DFT results

compound  symmetry  functional  volume [A^3/atom]
Mn3Pd12Ge  P4/mmm  r²SCAN  14.8
TiVRu2  P4/mmm  r²SCAN  13.9
GaV2Te4  C2/m  r2SCAN+rVV10  25.7
La6AuN  R-3  r²SCAN  32.8
HfNb3C2As2  P3m1  r²SCAN  14.7
Sr4CuSn8  Pmm2  r²SCAN  30.8
PbIn2Cl4  Pbam  r2SCAN+rVV10  31.4
PbHF3  P21/m  r²SCAN  12.5
Fe3RhAs8  P2/m  r²SCAN  15.8
La6MgIn  P4/mmm  r²SCAN  33.4
CsPtNpS3  Cmcm  r2SCAN+rVV10  25.6
Sr2InSbSe5  Cmc21  r2SCAN+rVV10  27.7
Mn5Rh6Sb  Immm  r²SCAN  14.4
Li4RuSbO6  C2  r²SCAN  9.4
YAu3Al  P21/m  r²SCAN  19.4
MgAg9Al2  P4/mmm  r²SCAN  16.9
TlCaCrCl6  P-31c  r2SCAN+U+rVV10  28.4
Pd15AgBi4  P4/mmm  r²SCAN  16.9
K3TaBr8  P63mc  r2SCAN+rVV10  32.5
TiV2Au  P42/mmc  r²SCAN  15.3
Cs3ScBi2  Ibam  r2SCAN+rVV10  48.5
Mn2PtAl  I-4m2  r²SCAN  14.3
VGaAsO  P4/nmm  r²SCAN  17.8
Na2MnHfS4  P2/m  r²SCAN  19.9